We ran PBEsol on HSE06 geometries on a Ni-on-Mg substitution in MgO (charge -1, spin 1/2, about D2h symmetry, nucleus: Ni with 6 O at 2.15 to 2.26 Å, part of the defect and with the most spin) (remark: transition-metal guests' couplings missed their lab check; not a gapped ground state in this method; much of the isotropic part may be the PAW potential's error; the orbital term is left out, and may be large) and found that its ⁶¹Ni isotropic hyperfine coupling constant a_iso is 64.4 MHz.